Calculations on Pt/ML-MoS₂ (single adatom) at 3% biaxial tension with transition-state theory on HSE06//r2SCAN+rVV10 with r2SCAN+rVV10's prefactor (remark: the same calculation in r2SCAN+rVV10 missed its lab check on barriers) yield a rate per path of hopping in the easiest direction (25 °C) of 14 s⁻¹, a rate per path of hopping in the easiest direction (100 °C) of 2400 s⁻¹, a rate per path of hopping in the easiest direction (250 °C) of 880000 s⁻¹ and a rate per path of hopping in the easiest direction (400 °C) of 2.3e+07 s⁻¹.
Calculations on an isolated Cu adatom on Ag(111) under 3% biaxial compressive strain with transition-state theory on RPBE with r2SCAN+rVV10's prefactor (remark: not checked against measurements; only a scale, as the barrier is under 3 kT) yield a rate per path of hopping in the easiest direction (25 °C) of 2.3e+11 s⁻¹, a rate per path of hopping in the easiest direction (100 °C) of 3.5e+11 s⁻¹, a rate per path of hopping in the easiest direction (250 °C) of 5.8e+11 s⁻¹ and a rate per path of hopping in the easiest direction (400 °C) of 7.6e+11 s⁻¹.
Calculations on a single S adatom on bare CoSi2(111), ending in a Si-Co-Si trilayer with transition-state theory on rev-vdW-DF2 with r2SCAN+rVV10's prefactor (remark: the same calculation in r2SCAN+rVV10 missed its lab check on barriers) yield a rate per path of hopping in the easiest direction (25 °C) of 1.7e+06 s⁻¹, a rate per path of hopping in the easiest direction (100 °C) of 3.2e+07 s⁻¹, a rate per path of hopping in the easiest direction (250 °C) of 8.9e+08 s⁻¹ and a rate per path of hopping in the easiest direction (400 °C) of 5.6e+09 s⁻¹.
With transition-state theory on r2SCAN+rVV10, we obtain for a single F atom adsorbed on W(100) (remark: this method missed its lab check on barriers; the slab's magnetism may be an artefact; the prefactor is assumed, and may be tenfold off; only a scale, as the barrier is under 3 kT) a rate per path of hopping in the easiest direction (250 °C) of 9.1e+11 s⁻¹ and a rate per path of hopping in the easiest direction (400 °C) of 2e+12 s⁻¹.
With transition-state theory on PBEsol with r2SCAN+rVV10's prefactor, we obtain for an isolated Ti adatom on Al(111) under 3% biaxial compressive strain (remark: not checked against measurements; functionals disagree on its spin) a rate per path of hopping in the easiest direction (25 °C) of 3.7e+08 s⁻¹, a rate per path of hopping in the easiest direction (100 °C) of 2.3e+09 s⁻¹, a rate per path of hopping in the easiest direction (250 °C) of 1.8e+10 s⁻¹ and a rate per path of hopping in the easiest direction (400 °C) of 5.9e+10 s⁻¹.
With transition-state theory on RPBE with PBEsol's prefactor, we obtain for a single tungsten adatom on Cu(111) whose surface layer is a quarter Cr (remark: not checked against measurements; functionals disagree on its spin; the added element's arrangement is assumed) a rate per path of hopping in the easiest direction (25 °C) of 0.044 s⁻¹, a rate per path of hopping in the easiest direction (100 °C) of 23 s⁻¹, a rate per path of hopping in the easiest direction (250 °C) of 30000 s⁻¹ and a rate per path of hopping in the easiest direction (400 °C) of 1.6e+06 s⁻¹.
Calculations on Zn₁ on H-passivated diamond(111) (one H per top C atom) with transition-state theory on rev-vdW-DF2 (remark: the same calculation in r2SCAN+rVV10 missed its lab check on barriers; a barrier under about 0.01 eV isn't resolved; the prefactor is assumed, and may be tenfold off; only a scale, as the barrier is under 3 kT) yield a rate per path of hopping in the easiest direction (25 °C) of 6e+12 s⁻¹, a rate per path of hopping in the easiest direction (100 °C) of 7.5e+12 s⁻¹, a rate per path of hopping in the easiest direction (250 °C) of 1.1e+13 s⁻¹ and a rate per path of hopping in the easiest direction (400 °C) of 1.4e+13 s⁻¹.
With transition-state theory on RPBE with rev-vdW-DF2's prefactor, we obtain for an isolated Al atom adsorbed on a bare, distorted cubic TaN(100) slab (remark: the same calculation in r2SCAN+rVV10 missed its lab check on barriers; a soft, vacancy-free slab, unlike the real crystal) a rate per path of hopping in the easiest direction (25 °C) of 5.3 s⁻¹, a rate per path of hopping in the easiest direction (100 °C) of 1300 s⁻¹, a rate per path of hopping in the easiest direction (250 °C) of 660000 s⁻¹ and a rate per path of hopping in the easiest direction (400 °C) of 2.1e+07 s⁻¹.
Calculations on a single Cl adatom on bare α-quartz SiO2(0001), closed by siloxane bridges with transition-state theory on HSE06//r2SCAN+rVV10 (remark: the same calculation in r2SCAN+rVV10 missed its lab check on barriers; the prefactor is assumed, and may be tenfold off; only a scale, as the barrier is under 3 kT) yield a rate per path of hopping in the easiest direction (25 °C) of 2e+12 s⁻¹, a rate per path of hopping in the easiest direction (100 °C) of 3.2e+12 s⁻¹, a rate per path of hopping in the easiest direction (250 °C) of 5.7e+12 s⁻¹ and a rate per path of hopping in the easiest direction (400 °C) of 8.5e+12 s⁻¹.
Calculations on a single Ir adatom on Mo(100) with transition-state theory on r2SCAN+rVV10 with PBEsol's prefactor (remark: this method missed its lab check on barriers; the slab's magnetism may be an artefact) yield a rate per path of hopping in the easiest direction (25 °C) of 3.9e-10 s⁻¹, a rate per path of hopping in the easiest direction (100 °C) of 9e-06 s⁻¹, a rate per path of hopping in the easiest direction (250 °C) of 0.85 s⁻¹ and a rate per path of hopping in the easiest direction (400 °C) of 490 s⁻¹.
With transition-state theory on PBEsol, we obtain for a single In adatom on Rh(111) (remark: the same calculation in r2SCAN+rVV10 missed its lab check on barriers; only a scale, as the barrier is under 3 kT) a rate per path of hopping in the easiest direction (100 °C) of 1e+11 s⁻¹, a rate per path of hopping in the easiest direction (250 °C) of 2.1e+11 s⁻¹ and a rate per path of hopping in the easiest direction (400 °C) of 3.1e+11 s⁻¹.
Calculations on an isolated Mg adatom on TiN(111) with O adsorbed at full coverage on the would-be N sites of the next layer with transition-state theory on rev-vdW-DF2 with r2SCAN+rVV10's prefactor (remark: the same calculation in r2SCAN+rVV10 missed its lab check on barriers; an idealized termination) yield a rate per path of hopping in the easiest direction (25 °C) of 800 s⁻¹, a rate per path of hopping in the easiest direction (100 °C) of 90000 s⁻¹, a rate per path of hopping in the easiest direction (250 °C) of 2e+07 s⁻¹ and a rate per path of hopping in the easiest direction (400 °C) of 3.9e+08 s⁻¹.
Calculations on a single Na adatom on bare MgO(100) with transition-state theory on r2SCAN+rVV10 (remark: this method missed its lab check on barriers) yield a rate per path of hopping in the easiest direction (25 °C) of 1.5e+10 s⁻¹, a rate per path of hopping in the easiest direction (100 °C) of 4.9e+10 s⁻¹ and a rate per path of hopping in the easiest direction (250 °C) of 1.9e+11 s⁻¹.
With transition-state theory on RPBE with PBEsol's prefactor, we obtain for a single adsorbed molybdenum atom on (0001)-oriented titanium strained 3% in biaxial tension (remark: not checked against measurements; functionals disagree on its spin) a rate per path of hopping in the easiest direction (25 °C) of 6.1e+09 s⁻¹, a rate per path of hopping in the easiest direction (100 °C) of 1.9e+10 s⁻¹ and a rate per path of hopping in the easiest direction (250 °C) of 7e+10 s⁻¹.
With transition-state theory on r2SCAN+rVV10, we obtain for a single Ag atom adsorbed on Os(0001) (remark: this method missed its lab check on barriers; only a scale, as the barrier is under 3 kT) a rate per path of hopping in the easiest direction (100 °C) of 7.9e+10 s⁻¹, a rate per path of hopping in the easiest direction (250 °C) of 1.7e+11 s⁻¹ and a rate per path of hopping in the easiest direction (400 °C) of 2.6e+11 s⁻¹.
Calculations on a single Bi adatom on Si(111), with one Cl on each top Si atom with transition-state theory on r2SCAN+rVV10 (remark: this method missed its lab check on barriers; a barrier under about 0.01 eV isn't resolved; the adatom is metastable, as it's lower once it enters or rearranges the surface; the prefactor is assumed, and may be tenfold off; only a scale, as the barrier is under 3 kT) yield a rate per path of hopping in the easiest direction (25 °C) of 4.6e+12 s⁻¹, a rate per path of hopping in the easiest direction (100 °C) of 6.1e+12 s⁻¹, a rate per path of hopping in the easiest direction (250 °C) of 9.1e+12 s⁻¹ and a rate per path of hopping in the easiest direction (400 °C) of 1.2e+13 s⁻¹.